DFT results

| Formula | Space group | System | Functional | Remark | Result |
|---|---|---|---|---|---|
| In2GaAlP4 | Amm2 | neutral In vacancy, 32-atom cell, from the pure elements | DFT (LDA) | doubtful: it includes the strain energy of another functional's geometry | formation energy E_f 4.47 eV |
| HgTl4S2 | P-1 | (100) surface, 15.5 Å film | HISS+SOC | doubtful: it includes the strain energy of another functional's geometry | specific surface energy 0.15 J/m2 |